Calculated properties

1. monoclinic HfO2 (#14), Hf vacancy defect neighboring Si at the Hf position: HSE (remark: the host may rearrange around Si_Hf–v_Hf(0); Si_Hf–v_Hf can rearrange into a lower defect; shallow levels aren't counted) highest stable q 0 e
2. 4H-SiC, Ti at the Si position neighboring Ge at the Si position: HSE (remark: shallow levels aren't counted) highest stable q 0 e, lowest charge at which the defect is stable -1 e